First-principles data

Calculations on Pd8Si2S(110) (No. 12) (slab thickness = 11.5 Å) with DFT-PBEsol yield a surface energy of 1.6 J/m².

Calculations on the (10-10) face of calcium zinc oxide (CaZnO2) (No. 152) (slab thickness = 15.7 Å) with rigid-ion Morse (force field) yield a surface energy of 1.1 J/m².

Calculations on the (11-20) face of cesium lanthanum telluride (CsLaTe2) (No. 166) (slab thickness = 11.7 Å) with SevenNet-0 (machine-learned potential) yield a surface energy of 0.4 J/m².

Calculations on the (001) face of potassium nickel chloride (K2NiCl4) (No. 139) (slab thickness = 15.0 Å) with DFT-r2SCAN yield a surface energy of 0.1 J/m².

Calculations on the (110) surface of MoPt5Cu4 (P4/mmm) (5.8 Å film) with PET-OMAD-S (machine-learned potential) yield a surface energy of 2.3 J/m².

Calculations on intermetallic Mn4FePtNi4(110) (No. 83) (slab thickness = 4.7 Å) with DFT-PBEsol yield a surface energy of 2.3 J/m².

With SOGGA, we obtain for the (110) surface of MgHfZn2 (Fm-3m) (9.1 Å film) (remark: doubtful: it includes the strain energy of another functional's geometry) a surface energy of 1.5 J/m².

Calculations on intermetallic CoCu(11-20) (No. 166) (slab thickness = 7.4 Å) with MEAM (force field) yield a surface energy of 1.7 J/m².

With DFT-PBEsol, we obtain for intermetallic SrGa2Al(001) (No. 62) (slab thickness = 11.4 Å) a surface energy of 0.9 J/m².

Calculations on the (100) surface of LaCu2GaSn (P4/nmm) (8.7 Å film) with DFT-r2SCAN (remark: doubtful: the cells may differ in a second way, such as a distortion that only some of them made, so their differences needn't come from the stated change) yield a surface energy of 1.2 J/m².

Calculations on intermetallic Ti5Ni6Al(001) (No. 71) (slab thickness = 17.9 Å) with vdW-DF2 (remark: doubtful: it includes the strain energy of another functional's geometry) yield a surface energy of 1.5 J/m².

Calculations on intermetallic UPdSn(10-10) (No. 194) (slab thickness = 8.5 Å) with PET-OMat-S (machine-learned potential) yield a surface energy of 1.0 J/m².

With DFT-r2SCAN, we obtain for the (110) surface of W5Cr (C2/m) (8.9 Å film) a surface energy of 4.0 J/m².

Calculations on the (11-20) surface of Ta2NbVN4 (P-6m2) (4.3 Å film) with DFT (LDA) (remark: doubtful: it includes the strain energy of another functional's geometry) yield a surface energy of 3.6 J/m².

Calculations on intermetallic CaLaYAg(110) (No. 99) (slab thickness = 7.7 Å) with r2SCAN+D3(BJ)-ATM yield a surface energy of 0.8 J/m².

With DFT (LDA), we obtain for SnGe7C2(100) (No. 119) (slab thickness = 3.7 Å) (remark: doubtful: it includes the strain energy of another functional's geometry) a surface energy of 0.8 J/m².

With r2SCAN+rVV10, we obtain for intermetallic IrRh2CoAl4(10-10) (No. 166) (slab thickness = 6.0 Å) (remark: doubtful: it includes the strain energy of another functional's geometry) a surface energy of 2.7 J/m².

Calculations on intermetallic Y2PdGa(110) (No. 225) (slab thickness = 12.4 Å) with DFT-PBEsol yield a surface energy of 1.1 J/m².

Calculations on orthorhombic ZnSnN2(010) (No. 33) (slab thickness = 10.1 Å) with PET-OMat-S (machine-learned potential) yield a surface energy of 1.4 J/m².

Calculations on intermetallic ScZr4In(010) (No. 65) (slab thickness = 21.2 Å) with optB86b-vdW (remark: doubtful: it includes the strain energy of another functional's geometry) yield a surface energy of 2.1 J/m².

With PBEsol+D3, we obtain for the (11-20) face of potassium sodium cadmium antimonide (KNaCd2Sb2) (No. 164) (slab thickness = 9.6 Å) (remark: doubtful: it includes the strain energy of another functional's geometry) a surface energy of 0.5 J/m².

Calculations on the (11-20) face of molybdenum manganese gallium carbide (MoMnGaC) (No. 164) (slab thickness = 5.9 Å) with r2SCAN+rVV10 (remark: doubtful: it includes the strain energy of another functional's geometry) yield a surface energy of 2.4 J/m².

Calculations on the (110) surface of Pd4Ag (Immm) (9.0 Å film) with N12 (remark: doubtful: it includes the strain energy of another functional's geometry) yield a surface energy of 1.3 J/m².

Calculations on the (100) surface of NbPt (Pmma) (11.5 Å film) with DFT-HSE06 (remark: doubtful: it includes the strain energy of another functional's geometry) yield a surface energy of 2.4 J/m².

Calculations on intermetallic La4RuAu(100) (No. 15) (slab thickness = 8.3 Å) with DFT-PBEsol yield a surface energy of 0.9 J/m².

With DFT-r2SCAN, we obtain for the (010) face of strontium silver germanide (Sr2Ag2Ge) (No. 15) (slab thickness = 11.9 Å) a surface energy of 0.7 J/m².

With DFT-r2SCAN, we obtain for intermetallic PtZnIn(110) (No. 216) (slab thickness = 6.5 Å) a surface energy of 1.0 J/m².

With DFT-r2SCAN, we obtain for the (100) surface of Hf2Rh2In (P4/mbm) (11.3 Å film) a surface energy of 1.8 J/m².

Calculations on the (10-10) surface of Rb2Sb2Al2O7 (P-3m1) (14.8 Å film) with DFT-PBEsol yield a surface energy of 1.2 J/m².

Calculations on the (100) surface of Nb2W8Mo (C2/m) (15.6 Å film) with DFT-HSE06 (remark: doubtful: it includes the strain energy of another functional's geometry) yield a surface energy of 3.7 J/m².

With DFT-PBEsol, we obtain for BaSe2S(100) (No. 113) (slab thickness = 3.5 Å) a surface energy of 0.5 J/m².

With DFT-r2SCAN, we obtain for the (11-20) face of tantalum vanadium molybdenum carbide (TaVMoC2) (No. 160) (slab thickness = 4.5 Å) a surface energy of 3.2 J/m².